* second transition state in the aqueous cleavage of the Si-O bond of Si-OH at a corner of the cube Si8O12, whose other corners bear H (a cluster model of SiO2) by HF, 3 further explicit waters, etchant at 1 mol/L, associative path; at this point: Si-O breaks: B3LYP-D4/C-PCM Si–O(leaving group) distance 2.224 Å, imaginary frequency magnitude 118 cm⁻¹
* the third transition state in the aqueous cleavage of the Si-O bond of Si(OH)F2-OSiH3 (a cluster model of SiO2) by water (helped by H2PO4⁻), 3 further explicit waters, etchant at 1 mol/L, associative path; at this point: H transfer: B3LYP-D4/C-PCM Si–O(leaving group) distance 1.873 Å, imaginary frequency magnitude 533 cm⁻¹
* first transition state for hydrolysis of the Si-O bond of the SiO2 cluster model Si(OSiH3)(OH)2-OSiH3 in aqueous solution, 3 further explicit waters, in pure water, associative path; at this point: Si-O forms: B3LYP-D4/C-PCM Si–O(leaving group) distance 1.639 Å, imaginary frequency magnitude 126 cm⁻¹, incipient Si–O bond length 2.266 Å, angle of the bond being formed to the leaving-group bond 80 °
* first intermediate in the aqueous cleavage of the Si-O bond of Si(OSiH3)(OH)2-OSiH3 (a cluster model of SiO2) by HF with H3O⁺, 3 further explicit waters, etchant at 1 mol/L, its parts already together, associative path; at this point: adduct: B3LYP-D4/C-PCM Si–O(leaving group) distance 1.646 Å, interatomic distance between Si and F in the new bond 1.706 Å, angle of the new bond relative to the bond to the leaving group 94 °
* second intermediate in the aqueous cleavage of the Si-O bond of SiF3-OSi(NH2)3 (a cluster model of silicon oxynitride) by water, 3 further explicit waters, in pure water, associative path; at this point: adduct: B3LYP-D4/C-PCM Si–O(leaving group) distance 1.651 Å
* gas-phase reaction Si(CH3)2(N(CH3)2)2 + SiH3OH → Si(CH3)2(OSiH3)(N(CH3)2) + HN(CH3)2, second reactant: a molecular model of a lone silanol, in its smallest model; surface modeled: silica: ωB97X-D3(BJ) Si-O bond length in the first product (bond formed by the reaction) 1.66 Å, Mayer bond index for the Si-O bond formed in the first product 1.07, reaction-centre Si charge in the first product by Hirshfeld partitioning 0.46 e, H-N bond length in the second product (bond formed by the reaction) 1.01 Å, H–N Mayer bond order in the second product (new bond) 0.98
* fourth transition state in the aqueous cleavage of the Si-O bond of SiF3-OSiH3 (a cluster model of SiO2) by NH3, 3 further explicit waters, etchant at 1 mol/L, associative path; at this point: Si-O breaks: B3LYP-D4/C-PCM Si–O(leaving group) distance 2.827 Å, imaginary frequency magnitude 60 cm⁻¹
* the third intermediate in the aqueous cleavage of the Si-O bond of SiF3-OSi(NH2)3 (a cluster model of silicon oxynitride) by HF, 3 further explicit waters, etchant at 1 mol/L, associative path; at this point: adduct: B3LYP-D4/C-PCM Si–O(leaving group) distance 1.789 Å
* intermediate for Si-O bond breaking in wet etching of SiO2 by aqueous OH⁻ (cluster model Si(OH)2F-OSi(OH)3), 4 further explicit waters, etchant at 1 mol/L, associative path; at this point: adduct: B3LYP-D4/C-PCM Si–O(leaving group) distance 1.691 Å
* the first transition state in the aqueous cleavage of the Si-O bond of Si(OCH2CH3)3-OCH2CH3 by water, 3 further explicit waters, in pure water, associative path; at this point: Si-O forms and 3 H transfers: B3LYP-D4/C-PCM Si–O(leaving group) distance 1.754 Å, imaginary frequency magnitude 301 cm⁻¹, incipient Si–O bond length 1.762 Å, angle of the bond being formed to the leaving-group bond 87 °
* TS2 of the aqueous Si(OH)2F-OSiH3 + H2O reaction assisted by HF (Si–O cleavage, cluster model of SiO2), 3 further explicit waters, etchant at 1 mol/L, associative path; at this point: H transfer: B3LYP-D4/C-PCM Si–O(leaving group) distance 1.837 Å, imaginary frequency magnitude 342 cm⁻¹
* the product complex of the gas-phase reaction CH3CH2OH + Si(OCH3)(OSiH3)3 → CH3OH + Si(OSiH3)3(OCH2CH3), singlet; second reactant: a molecular model of a methoxy group; surface modeled: silica: ωB97X-D3(BJ) separation of the silicon and oxygen atoms between which the reaction forms a bond 1.64 Å, Mayer bond index of the Si-O bond that the reaction creates 1.14
* the third transition state in the aqueous cleavage of the Si-O bond of Si(OH)2F-OSiH3 (a cluster model of SiO2) by water (helped by H2PO4⁻), 3 further explicit waters, etchant at 1 mol/L, associative path; at this point: Si-O breaks and H transfer: B3LYP-D4/C-PCM Si–O(leaving group) distance 2.276 Å, imaginary frequency magnitude 145 cm⁻¹
* third TS in the Si-O bond-breaking reaction between NH2O⁻(aq) and the SiO2 model cluster Si(OH)F2-OSiH3, 3 further explicit waters, etchant at 1 mol/L, associative path; at this point: Si-O breaks: B3LYP-D4/C-PCM Si–O(leaving group) distance 2.770 Å, imaginary frequency magnitude 73 cm⁻¹
* third transition state in the aqueous cleavage of the Si-O bond of Si(OSiH3)F2-OSiH3 (a cluster model of SiO2) by HF with H3O⁺, 3 further explicit waters, etchant at 1 mol/L, its parts already together, associative path; at this point: Si-O breaks: B3LYP-D4/C-PCM Si–O(leaving group) distance 2.244 Å, imaginary frequency magnitude 160 cm⁻¹
* the second transition state in the aqueous cleavage of the Si-O bond of Si(OSiH3)2(CH3)-OSiH3 (a cluster model of a low-k organosilicate) by water (helped by NH4⁺), 3 further explicit waters, etchant at 1 mol/L, associative path; at this point: Si-O breaks and H transfer: B3LYP-D4/C-PCM Si–O(leaving group) distance 1.898 Å, imaginary frequency magnitude 176 cm⁻¹